{"compound": "SiHOH(ads) → OH(ads) + SiH(ads) on Mo(111)", "method": "RPBE//rev-vdW-DF2", "remark": "not checked against measurements", "reaction energy for separately adsorbed reactants and products [eV]": -0.28}
{"compound": "single Au atom on freestanding pristine hexagonal bilayer SiO2", "system": "where the adatom comes to rest", "method": "r²SCAN+rVV10", "Bader charge on the Au atom [e]": 0.01, "m_Hirshfeld(Au) [Bohr magnetons]": 0.86, "total magnetic moment [Bohr magnetons]": 1, "shortest Au–O distance d_min [angstrom]": 3.21, "shortest Au–Si distance d_min [angstrom]": 3.86}
{"compound": "aqueous-phase reaction of HF2⁻ with GeH(GeH3)2-GeH3 (Ge cluster model) that breaks the Ge-Ge bond", "system": "plus 3 explicit H2O, etchant conc. 1 M, proceeding directly with no adduct on a path other than the lowest found", "method": "PBE0-D3(BJ)/SMD//B3LYP-D4", "remark": "this method missed its lab check; rough, as a constrained structure stands in for a saddle; ωB97M-V's barriers for Ge and SiGe are far above those from measured etch rates", "maximum Gibbs energy rise from the reactants or any minimum to a later transition state at 25 °C [kJ mol⁻¹]": 168.3}
{"compound": "reaction Hf(OH)4(g) → Hf(OH)3(g) + OH(g)", "method": "CCSD(T)//ωB97X-D3(BJ)", "remark": "not checked against measurements", "bond strength (BDE, 0 K) [eV]": 5.65}